DFT results

CsLiSn$_{2}$ (Fd$\bar{3}$m)
functional: DFT-r2SCAN
crystal density: 4.07 g/cc
cohesive energy of the solid: 2.54 eV atom⁻¹

MoFeO4 (P-421m, no. 113)
functional: r2SCAN+U
magnetic moment per atom: 0.00 μ_B/atom

ScAuSi (F$\bar{4}$3m)
functional: r2SCAN+rVV10
bulk modulus K: 120 GPa

CaCu5-type ThNi$_{5}$
functional: DFT-r2SCAN
maximum magnetic moment on an individual atom: 0.40 Bohr magnetons
μ_0M_s: 0.19 T
abs(P(E$_{F}$)): 49 %
FM stabilisation energy against the most favourable competing order: 17 meV per magnetic atom

ScWC$_{2}$ (P6$_{3}$/mmc), element: W
functional: r2SCAN, with a core hole
mean E$_{B}$(W 4f7/2) with the core hole included: 31.32 eV
ΔE$_{B}$ of W 4f7/2 (max − min over sites): 0.00 eV

Ge2ON2 (Cmc21)
functional: DFT-PBE
computed lowest direct bandgap: 2.69 eV

Cl1 I2 Ir1 (C2/m, #12)
functional: r2SCAN+rVV10
volume per atom: 29.9 A^3/atom

CsCl-type thallium chloride
functional: r2SCANh
computed lowest direct bandgap: 3.02 eV
computed band-gap energy (incl. SOC): 2.51 eV
crystal density: 7.04 g/cc
formation energy ΔE$_{cp}$ relative to the most competing phases: -192 meV atom⁻¹
expt.: smallest direct gap 3.42 eV, band gap 3.22 eV (indirect), density 7.004 g/cm³ (cubic)

lithium borohydride (LiBH$_{4}$) (I$\bar{4}$)
functional: DFT-r2SCAN
volume per atom: 8.4 A^3/atom

Au1 Cd3 Cs1 Te4 (C222, #21)
functional: DFT-HSE06
computed E$_{gap}$: 2.29 eV

calcium nitride bromide (Ca$_{2}$NBr) (R$\bar{3}$m)
functional: r2SCAN+rVV10
magnetic moment per atom: 0.00 μ_B/atom

Zr$_{2}$RhH$_{4}$ (I4/mcm)
functional: DFT-r2SCAN
formation energy from the elements: -0.47 eV atom⁻¹